Simulation summary

Within PBEsol, GaAuBi₂ [#160] (at 1.5 GPa) is found to have a volume of 30.6 Å³ per atom.
Within r2SCAN, LiAgAl₂ [#123] is found to have a volume of 15.6 Å³ per atom.